compound, space group, case, theory, WF [eV]
CoPdNi(100), C2/m, slab thickness = 5.3 Å, DFT (PBEsol), 4.83